When CrMoB4 (P6/mmm) is calculated with r²SCAN (remark: doubtful), the V/N is 8.3 A^3/atom.